monoclinic silver gold sulfide AgAuS (space group No. 11), (100) biaxial strain, ε = +1% | r2SCANh | calculated E_gap: 0.86 eV